DFT results

LAK on r2SCAN geometries gives a Ga atom (bonded to 4 O; 3.22 Å from the defect) at an O vacancy (charge +2; the missing O was bonded to 3 Ga; nearest metals Ga at 2.2 Å, Ga at 2.6 Å, Ga at 2.9 Å, Ga at 3.1 Å and Ga at 3.1 Å) in amorphous indium-gallium oxide (1:5 In:Ga) (remark: such values missed their lab check; a learned potential made the glass) a ⁷¹Ga NMR quadrupolar coupling parameter C_Q of 15.5 MHz.

r²SCAN predicts that a Ga atom (bonded to 4 O; 2.91 Å from the defect) at an O vacancy (charge +2; the missing O was bonded to 3 Ga; nearest metals Ga at 1.8 Å, Ga at 2.4 Å, Ga at 2.6 Å, Ga at 2.9 Å and Ga at 3.3 Å) in amorphous gallium-zinc oxide (5:1 Ga:Zn) (remark: such values missed their lab check; a learned potential made the glass; includes a lasting rearrangement of the glass) has a ⁷¹Ga NMR quadrupolar coupling parameter C_Q of 25.4 MHz and a η_Q of 0.73.